Simulation summary

Crystal, System, Theory, Remark, Result
H2O2-induced Ti–N bond breaking without O–O dissociation at an oxidized titanium nitride surface in water (cluster model: TiF3-NH2), "1 M etchant, 3 more waters treated explicitly, bond from the metal to the incoming group forms first", ωB97M-V/SMD//B3LYP-D4, "this method missed its lab check; no saddle was found, so a constrained structure stands in for it; includes the metal's uptake of water; the metal may hold too few waters", electronic energy of the first transition state (Ti-O bond formation) relative to the separated reactants -131.6 kJ mol⁻¹
bare Pt(111) surface, "band of the symmetric Ru-O stretch of O bonded to Pt and Ru (one mode per cell) at the reacting site after the step RuO4 → RuO3* + O*, simulation cell of 1.1 nm²", rev-vdW-DF2, such values missed their lab check in r2SCAN+rVV10; the product may have lower forms, harmonic frequency 722 cm-1
amorphous In-Zn oxide (In:Zn = 1:5), "Zn atom (bonded to 4 O; 3.10 Å from the defect) at interstitial H (charge -1; as H on metal; nearest metals Zn at 1.7 Å, Zn at 1.7 Å, Zn at 2.9 Å, Zn at 3.1 Å and Zn at 3.2 Å)", LAK on r²SCAN geometries, such values missed their lab check; a learned potential made the glass; usually not the lowest form at this charge, ⁶⁷Zn C_Q 22.5 MHz
the transition state of the gas-phase protolysis RhF6 + CH3C(O)OH → Rh(CH3C(O)O)F5 + HF, quartet path, ωB97X-D3(BJ), -, imaginary-mode wavenumber (magnitude) 130 cm-1; sum of Hirshfeld charges on the atoms of the first reactant -0.33 e; net spin population on the first reactant fragment 2.00